r2SCAN+rVV10 run on Cs6RaCl8 in Fm-3m finished: electron density-of-states effective mass = 0.45 m_0, 300 K effective density of conduction-band states N_C = 7.5e+18 cm^-3, CB1–CB2 separation = 0.49 eV, effective mass (holes) = 2.7 m_0, hole density-of-states effective mass = 14 m_0, valence-band effective DOS at room temperature = 1.3e+21 cm^-3
r2SCAN run on As2CaIr2 in P3_221, no. 154 finished: electron density-of-states effective mass = 2.3 m_0, 300 K effective density of conduction-band states N_C = 8.9e+19 cm^-3, CB1–CB2 separation = 0.01 eV, effective mass (holes) = 0.92 m_0, hole density-of-states effective mass = 3.0 m_0, valence-band effective DOS at room temperature = 1.3e+20 cm^-3
r2SCAN+U run on IrNiO6Sr2 in P2_1/c, no. 14 finished: electron density-of-states effective mass = 9.3 m_0, 300 K effective density of conduction-band states N_C = 7.1e+20 cm^-3, energy separation to the next conduction band of the same spin = 0.00 eV, effective mass (holes) = 6.0 m_0, hole density-of-states effective mass = 13 m_0, valence-band effective DOS at room temperature = 1.2e+21 cm^-3
r2SCAN+rVV10 run on CdIn4P4S in R3m, no. 160 finished: electron density-of-states effective mass = 0.090 m_0, 300 K effective density of conduction-band states N_C = 6.8e+17 cm^-3, CB1–CB2 separation = 0.62 eV, effective mass (holes) = 0.70 m_0, hole density-of-states effective mass = 1.5 m_0, valence-band effective DOS at room temperature = 4.6e+19 cm^-3
r2SCAN+rVV10 run on Al2Cu2STe3 in C2, no. 5 finished: electron density-of-states effective mass = 0.25 m_0, 300 K effective density of conduction-band states N_C = 3.1e+18 cm^-3, CB1–CB2 separation = 0.65 eV, effective mass (holes) = 0.49 m_0, hole density-of-states effective mass = 0.68 m_0, valence-band effective DOS at room temperature = 1.4e+19 cm^-3
r2SCAN run on Cu2S5Sr2Zr in C2/m, no. 12 finished: electron density-of-states effective mass = 0.74 m_0, 300 K effective density of conduction-band states N_C = 1.6e+19 cm^-3, CB1–CB2 separation = 1.34 eV, effective mass (holes) = 0.84 m_0, hole density-of-states effective mass = 0.94 m_0, valence-band effective DOS at room temperature = 2.3e+19 cm^-3
r2SCAN+rVV10 run on ordered Mg0.75Hg0.25Br2 in R-3m, no. 166 finished: electron density-of-states effective mass = 0.37 m_0, 300 K effective density of conduction-band states N_C = 5.7e+18 cm^-3, CB1–CB2 separation = 2.57 eV, effective mass (holes) = 1.6 m_0, hole density-of-states effective mass = 6.3 m_0, valence-band effective DOS at room temperature = 3.9e+20 cm^-3
r2SCAN+rVV10 run on C6H14Cl4N2Pd in P-1, no. 2 finished: electron density-of-states effective mass = 9.2 m_0, 300 K effective density of conduction-band states N_C = 7e+20 cm^-3, CB1–CB2 separation = 0.16 eV, effective mass (holes) = 15 m_0, hole density-of-states effective mass = 11 m_0, valence-band effective DOS at room temperature = 9.7e+20 cm^-3
r2SCAN run on Cs2F6KLa in P2_1/c, no. 14 finished: electron density-of-states effective mass = 0.50 m_0, 300 K effective density of conduction-band states N_C = 8.9e+18 cm^-3, CB1–CB2 separation = 0.43 eV, effective mass (holes) = 8.5 m_0, hole density-of-states effective mass = 19 m_0, valence-band effective DOS at room temperature = 2e+21 cm^-3
r2SCAN run on ClMoO4Yb in P-1, no. 2 finished: electron density-of-states effective mass = 17 m_0, 300 K effective density of conduction-band states N_C = 1.7e+21 cm^-3, energy separation to the next conduction band of the same spin = 0.00 eV, energy separation to the opposite-spin conduction band minimum = 2.78 eV, effective mass (holes) = 2.9 m_0, hole density-of-states effective mass = 7.6 m_0
r2SCAN+rVV10 run on I6LiU in C2, no. 5 finished: electron density-of-states effective mass = 14 m_0, 300 K effective density of conduction-band states N_C = 1.3e+21 cm^-3, energy separation to the next conduction band of the same spin = 0.00 eV, effective mass (holes) = 1.2 m_0, hole density-of-states effective mass = 1.8 m_0, valence-band effective DOS at room temperature = 6.2e+19 cm^-3
r2SCAN run on H2Mg3O10S2 in P4_32_12, no. 96 finished: electron density-of-states effective mass = 0.50 m_0, 300 K effective density of conduction-band states N_C = 9e+18 cm^-3, CB1–CB2 separation = 0.83 eV, effective mass (holes) = 5.6 m_0, hole density-of-states effective mass = 9.1 m_0, valence-band effective DOS at room temperature = 6.9e+20 cm^-3